First-principles data

compound; symmetry; case; functional; result
Ge3Si3N8; Pm; +1.5% shear strain between [100] and [010]; PBEsol; "average distance from each atom to its closest neighbor 1.763 angstrom; d_min(N–first shell) 1.731 angstrom; distance from nitrogen to the furthest atom in its first coordination sphere 1.869 angstrom"
CuGaW₂O₈; P2; -3% strain along [100], no Poisson relaxation; PBE; "average distance from each atom to its closest neighbor 1.896 angstrom; d_min(O–first shell) 1.823 angstrom; distance from oxygen to the furthest atom in its first coordination sphere 2.201 angstrom"
ordered Cd₀.₅Zn₀.₅O; P3m1; +3% shear deformation between [0001] and [11̄00]; PBE; "average distance from each atom to its closest neighbor 2.064 angstrom; d_min(O–first shell) 1.969 angstrom; distance from oxygen to the furthest atom in its first coordination sphere 2.232 angstrom"
Fe₃Pd₂; Fmmm; cell parameters taken from Fe₃Co₂; PBEsol; "average distance from each atom to its closest neighbor 2.339 angstrom; ⟨d⟩ from the Pd site to its 8 NNs 2.475 angstrom"
NaAuO; Cmme; cell parameters taken from InAuO; PBEsol; "average distance from each atom to its closest neighbor 2.116 angstrom; ⟨d⟩ from the Na site to its 2 NNs 2.334 angstrom"
GeGaSbTe₄; -; 2D slab, strained +2.4% along both in-plane axes; PBE; "average distance from each atom to its closest neighbor 2.942 angstrom; vertical distance between the top and bottom atoms 10.29 angstrom; d_min(Ga–first shell) 2.801 angstrom; distance from gallium to the furthest atom in its first coordination sphere 3.149 angstrom"
Ti₄CN; I4̄m2; +2% strain along [100], no Poisson relaxation; PBEsol; "average distance from each atom to its closest neighbor 2.057 angstrom; d_min(Ti–first shell) 2.045 angstrom; distance from titanium to the furthest atom in its first coordination sphere 2.129 angstrom"
Zr₃NbMo₂N₆; Cm; +1% biaxial strain parallel to (010), zero out-of-plane strain; r²SCAN; "average distance from each atom to its closest neighbor 2.212 angstrom; d_min(Mo–first shell) 2.214 angstrom; distance from molybdenum to the furthest atom in its first coordination sphere 2.394 angstrom"
KCu₂NbSe₄; Ama2; -2.4% biaxial strain parallel to (001), zero out-of-plane strain; PBE; "average distance from each atom to its closest neighbor 2.557 angstrom; d_min(Nb–first shell) 2.419 angstrom; distance from niobium to the furthest atom in its first coordination sphere 2.472 angstrom"
Mn2SbBr; R3m; on the lattice of Mn2AsBr; rev-vdW-DF2; "average distance from each atom to its closest neighbor 2.525 angstrom; ⟨d⟩ from the Sb site to its 4 NNs 2.645 angstrom"
ordered Bi₂Te₁.₅Se₁.₅; -; 2D slab; PBE; "average distance from each atom to its closest neighbor 2.981 angstrom; vertical distance between the top and bottom atoms 7.449 angstrom; a-axis length 4.306 angstrom; b-axis lattice constant 7.465 angstrom; mean first-shell distance at the Te site 3.159 angstrom"
LaNbO4; P21; on the lattice of YNbO4; PBE; "average distance from each atom to its closest neighbor 2.024 angstrom; ⟨d⟩ from the La site to its 7 NNs 2.454 angstrom"
GaAl₂N₃; P6₃mc; +5.4% shear deformation between [11̄00] and [0001]; PBE; "average distance from each atom to its closest neighbor 1.913 angstrom; d_min(N–first shell) 1.904 angstrom; distance from nitrogen to the furthest atom in its first coordination sphere 1.989 angstrom"
SnSi7; Pm; on the lattice of GeSi7; PBE; "average distance from each atom to its closest neighbor 2.349 angstrom; ⟨d⟩ from the Sn site to its 4 NNs 2.514 angstrom"
ordered Ge₀.₂₅Sn₀.₅Si₀.₂₅O₂; Cmm2; cell parameters taken from HfSn₂SiO₈; PBEsol; "average distance from each atom to its closest neighbor 1.914 angstrom; ⟨d⟩ from the Ge site to its 6 NNs 1.965 angstrom"
Pb₂CGe; R3m; +1.8% shear deformation between [0001] and [11̄00]; PBEsol; "average distance from each atom to its closest neighbor 2.407 angstrom; d_min(Pb–first shell) 2.278 angstrom; distance from lead to the furthest atom in its first coordination sphere 2.427 angstrom"
AlB₃Sb₄; P4̄3m; +4.5% shear deformation between [001] and [110]; r²SCAN; "average distance from each atom to its closest neighbor 2.346 angstrom; d_min(B–first shell) 2.312 angstrom; distance from boron to the furthest atom in its first coordination sphere 2.381 angstrom"
TiCuSn; P6₃mc; +1.5% shear deformation between [11̄00] and [112̄0]; PBEsol; "average distance from each atom to its closest neighbor 2.616 angstrom; d_min(Sn–first shell) 2.521 angstrom; distance from tin to the furthest atom in its first coordination sphere 3.217 angstrom"
SiP; -; sheet, -1% biaxial strain in its plane; r²SCAN; "average distance from each atom to its closest neighbor 2.254 angstrom; vertical distance between the top and bottom atoms 4.710 angstrom; d_min(Si–first shell) 2.251 angstrom; distance from silicon to the furthest atom in its first coordination sphere 2.348 angstrom"
WMoSe4; -; sheet, +2.4% uniaxial strain along a shortest lattice vector, other dimensions held; PBEsol; "average distance from each atom to its closest neighbor 2.518 angstrom; vertical distance between the top and bottom atoms 3.310 angstrom; d_min(W–first shell) 2.516 angstrom; distance from tungsten to the furthest atom in its first coordination sphere 2.536 angstrom"
ordered Sn₀.₂₅Ge₀.₇₅Br₂; P6̄m2; -4.5% biaxial strain parallel to (0001), zero out-of-plane strain; rev-vdW-DF2; "average distance from each atom to its closest neighbor 2.861 angstrom; d_min(Sn–first shell) 2.966 angstrom; distance from tin to the furthest atom in its first coordination sphere 2.966 angstrom"
ordered Mg₀.₂₅Cd₀.₂₅Zn₀.₅Te; Cm; +2.25% biaxial strain parallel to (001), zero out-of-plane strain; PBE; "average distance from each atom to its closest neighbor 2.754 angstrom; d_min(Te–first shell) 2.706 angstrom; distance from tellurium to the furthest atom in its first coordination sphere 2.903 angstrom"
Sc3AlN; Pm-3m; on the lattice of Sc3InN; PBEsol; "average distance from each atom to its closest neighbor 2.393 angstrom; ⟨d⟩ from the Al site to its 12 NNs 3.125 angstrom"
ordered ZrAs₁.₂₅P₀.₇₅; Pm; +2.25% shear deformation between [010] and [100]; LDA; "average distance from each atom to its closest neighbor 2.622 angstrom; d_min(As–first shell) 2.447 angstrom; distance from arsenic to the furthest atom in its first coordination sphere 2.968 angstrom"
ordered GaP₀.₂As₀.₆Sb₀.₂; R3m; cell parameters taken from In₅PAs₃Sb; PBEsol; "average distance from each atom to its closest neighbor 2.608 angstrom; ⟨d⟩ from the Ga site to its 4 NNs 2.657 angstrom"
ScB₃N₄; P6̄m2; cell parameters taken from AlB₃N₄; PBE+D3(BJ); "average distance from each atom to its closest neighbor 1.563 angstrom; ⟨d⟩ from the Sc site to its 3 NNs 1.562 angstrom"
Zn2ScAl3O8; R-3m; +1.6% biaxial strain in the (0001) plane, other dimensions held; PBEsol; "average distance from each atom to its closest neighbor 1.962 angstrom; d_min(Sc–first shell) 2.079 angstrom; distance from scandium to the furthest atom in its first coordination sphere 2.079 angstrom"
Hf2NbO6; P-3m1; +3% biaxial strain in the (0001) plane, other dimensions held; r²SCAN; "average distance from each atom to its closest neighbor 2.197 angstrom; d_min(O–first shell) 2.186 angstrom; distance from oxygen to the furthest atom in its first coordination sphere 2.577 angstrom"
Ti₂GeO; Cmmm; cell parameters taken from Ti₂SnO; PBEsol; "average distance from each atom to its closest neighbor 2.214 angstrom; ⟨d⟩ from the Ge site to its 8 NNs 2.824 angstrom"
CrMoO6; -; sheet; PBEsol; "average distance from each atom to its closest neighbor 1.695 angstrom; vertical distance between the top and bottom atoms 5.980 angstrom; a-axis length 3.532 angstrom; b-axis lattice constant 3.957 angstrom; ⟨d⟩ from the Cr site to its 5 NNs 1.816 angstrom"
NbWS₄; -; 2D slab, strained +2% along both in-plane axes; PBE; "average distance from each atom to its closest neighbor 2.444 angstrom; vertical distance between the top and bottom atoms 3.096 angstrom; d_min(Nb–first shell) 2.475 angstrom; distance from niobium to the furthest atom in its first coordination sphere 2.508 angstrom"
Pb3Si3N8; R3; on the lattice of Ge3Si3N8; PBEsol; "average distance from each atom to its closest neighbor 1.827 angstrom; ⟨d⟩ from the Pb site to its 4 NNs 2.062 angstrom"